Na₃AlP₂ [Ibam, No. 72]
functional: TASK
theoretical bandgap energy: 3.0 eV